RPBE on rescaled PBEsol geometries predicts that Si atom adsorption on the (111) surface of copper (Cu) (space group #225) ((557) vicinal, no reconstruction, 12.4 Å terraces separated by close-packed, square-microfaceted A steps, one Si every 7.6 Å along the step direction, bound to 4 terrace Cu midway between steps) (remark: not checked against measurements) has an energy relative to the most stable terrace site of 0.03 eV.
DD-PBE0 on HSE06 geometries predicts that Pd_Ga in wurtzite gallium mononitride (space group #186) (charge +1, spin 1, about C3v symmetry, nucleus: Ga with 4 N at 1.94 to 1.99 Å, 5.14 Å from the atom with the most spin) has a ⁶⁹Ga quadrupole coupling constant of 10.0 MHz and an integrated spin magnetization in the atom's Voronoi volume of 0.000 electrons.
r2SCAN molecular dynamics gives the recoil ejection of SiCl2 from the surface of reconstructed NH₂- and NH-terminated amorphous Si₃N₄ surface with 6.9 HCl/nm² added (28.07 eV recoil of SiCl₂ as a whole along the outward surface normal, 2 Si-N bonds to the surface, Si 4.09 Å below the highest atom, 1.16 nm² cell, 0 K, single trajectory, departing fragment = kicked atoms plus any ligands still attached, minus any atoms that broke away) (remark: a learned potential made the glass) a peak force opposing the fragment's departure of 7.37 eV/Å and a rise of the departing fragment at the maximum attractive force of 0.95 angstrom.
HISS predicts that N_O in θ-aluminum(III) oxide (3-coordinate O site, mean O–Al bond length 1.79 Å, spin-only moments 1 μB (charge 0) and 0 μB (charge -1), charge -1 in a higher-lying local minimum) (remark: such values missed their lab check) has a structural relaxation energy of the q = 0 state from the atomic positions of the q = -1 state of 1.38 eV, a Huang-Rhys parameter for charge state 0, from the relaxed geometry of charge state -1 of 19, a ħω_eff, charge state q = 0, along the 0/-1 configuration coordinate of 67 meV, a structural relaxation energy of the q = -1 state from the atomic positions of the q = 0 state of 1.41 eV, a Huang-Rhys parameter for charge state -1, from the relaxed geometry of charge state 0 of 18 and a ħω_eff, charge state q = -1, along the 0/-1 configuration coordinate of 71 meV.
DFT-r2SCAN predicts that interstitial oxygen in amorphous gallium zinc oxide (Ga:Zn = 1:1) (charge -2, as an oxide ion, with O bonded to Ga at 1.86 Å, Ga at 1.86 Å, Zn at 1.95 Å) (remark: a learned potential made the glass) has a wavenumber of the highest harmonic normal mode of the defect in a frozen host of 715 cm^-1 and a net Bader charge of that oxygen atom of -1.33 e.
DD-PBE0 on HSE06 geometries gives the (Y_La–Ge_La) defect complex in A-type lanthanum sesquioxide (charge 0, spin 1/2, about Cs symmetry, nucleus: Ge with 4 O at 1.88 to 1.93 Å, part of the defect and with the most spin) (remark: this charge is never the stable one) a ⁷³Ge quadrupolar coupling constant of 24.6 MHz and an integrated spin magnetization in the atom's Voronoi volume of 0.435 electrons.
r2SCAN on HSE06 geometries gives the (Zn_Ga–Ge_Ga) defect complex in monoclinic gallium sesquioxide (charge +1, spin 1/2, on the Ga site with 4 O at a mean 1.84 Å and the Ga site with 4 O at a mean 1.84 Å, about C1 symmetry, nucleus: Zn with 4 O at 1.87 to 2.01 Å, part of the defect, 2.01 Å from the atom with the most spin) a quadrupole coupling constant of ⁶⁷Zn of -23.9 MHz and an integrated spin magnetization in the atom's Voronoi volume of 0.012 electrons.
HSE06 on r2SCAN geometries gives an O atom (neighbours Ga at 1.93 Å (which has 5 O), Ga at 1.99 Å (5 O), Ga at 2.03 Å (4 O), In at 2.28 Å (5 O); 2.35 Å from the defect) at an O vacancy (charge 0; the missing O was bonded to 1 In and 2 Ga; nearest metals Ga at 1.6 Å, Ga at 1.8 Å, In at 2.5 Å, Ga at 3.0 Å and Zn at 3.2 Å) in amorphous multicomponent oxide with In, Ga and Zn cations in a mole ratio of 1:3:2 (remark: such values missed their lab check; a learned potential made the glass) a C_Q (e²qQ/h) of ¹⁷O of -2.07 MHz and a quadrupolar asymmetry parameter ηQ of 0.54.
DFT-PBEsol gives a perovskite SrTiO₃/LaScO₃ (001) superlattice (1:1 layering, zero stress, Pc, pc axes labelled a ≤ b, monodomain at 0 K, strain held fixed) (remark: the same calculation in r2SCAN+rVV10 missed its lab check; the cell is polar, so this may be a frozen ferroelectric's response; omits the quantum motion that keeps real SrTiO3 non-polar) a lowest principal static k-value of 33.8, an intermediate principal static dielectric constant of 50.4 and a largest principal static dielectric constant of 52.0.
PBEsol+SOC + Landauer transport predicts that Ti at the Σ9 (114)[11̄0] symmetric tilt grain boundary in bcc W (solute in place of W, solute density per area 4.69 nm⁻²) (remark: the same calculation in r2SCAN missed its lab check on pure metals' clean boundaries; may not be converged) has a ΔγGB (specific resistance change from the clean GB) of -0.040 fΩ m², a resistance–area product (RA) of 1.56 fΩ m², an average electron reflection coefficient of 55.7 % and an areal Landauer conductance of 0.3580 ×10¹⁵ S/m².
DFT-r2SCAN gives an added Os atom in IrO2 (space group P42/mnm) (having taken the site of one Ir, which it pushed off) a Bader charge on Os of 1.93 e, an Os magnetic moment of 0 μ_B, an Ω_rel of 15.0 Å^3, a shortest osmium-oxygen distance of 1.88 angstrom and a shortest osmium-iridium distance of 2.44 angstrom.
r2SCAN on HSE06 geometries predicts that Mg_B in h-boron nitride (at the measured lattice, charge +1, spin 1, about C3v symmetry, nucleus: B with 3 N at 1.44 to 1.45 Å, 2.78 Å from the atom with the most spin, mean of 3 alike) (remark: in a test radical the isotropic part was over 25% off the all-electron value) has a ¹¹B Fermi contact term A_iso of -1.49 MHz and a ¹¹B anisotropic hyperfine constant b (A∥ = a + 2b) of 0.39 MHz.
DFT-HSE06 gives the (Fᵢ–Al_Si) defect complex in quartz (silicon(IV) oxide) (space group #154) (total magnetic moment 1 μB for q = +1 and 0 μB for q = 0) (remark: the same atoms are lower as another defect; such energies were too low in their lab check) an Eem^vert (e⁻ capture, initial q = +1) of 6.51 eV and an E_abs for hole photoemission to the valence band from q = +1 (vertical) of 1.31 eV.
a mean-field microkinetic model on rev-vdW-DF2 (worse than guessing on published processes) predicts that thermal ALD of Ru on Ru(0001) from Ru(hfac)2(CO)2, then O2, then H2 (doses: 10 Pa for 2 s then 100 Pa for 10 s then 100 Pa for 10 s, with 5 s purges, hfac: hexafluoroacetylacetonate) (remark: this model missed its lab check; the model has no sink for the precursor's carbon, so any that stays limits growth; no sign that the precursor is stable; the precursor may go on decomposing, so the real window may end far lower; the film may be impure) has a maximum ALD window temperature in a 50–400 °C scan of 400 °C.
RPBE on r2SCAN geometries predicts that vacancy-assisted Hf migration in molybdenum monocarbide (MoC) (space group #187) (at a Mo lattice site with a paired Mo vacancy, rich limits bounded by the pure elements or by spontaneously forming vacancies, no competing compounds included) (remark: the same calculation in r2SCAN missed its lab check; diffusion in real samples may be far faster) has an activation energy of diffusion with equilibrium vacancies, Mo-rich of 8.10 eV and an activation energy of diffusion with equilibrium vacancies, C-rich of 7.73 eV.
optB86b-vdW on r2SCAN geometries predicts that Fe_Ru in RuTi (space group #221) (remark: not checked against measurements) has a solution energy of Fe relative to bulk Fe and bulk Ru of 0.70 eV.